Computed values

At the r2SCAN level, Eu(CH₃ON)₂(HCO₂)₃ [C2] shows a mean onsite force constant of the nitrogen atoms of 900 N/m, a mean onsite force constant of the hydrogen atoms of 239 N/m, a mean onsite force constant of the europium atoms of 213 N/m, a mean onsite force constant of the carbon atoms of 929 N/m and a mean onsite force constant of the oxygen atoms of 418 N/m.
At the r2SCAN level, Mg2B24C [P-4n2] (at 600 K) shows an intragranular κ_lat along the a axis (grain size 100 nm) of 4.3 W/m·K, a lattice thermal conductivity along the b axis within a single 100 nm grain of 4.3 W/m·K and a κL along c in a single 100 nm grain of 6.5 W/m·K.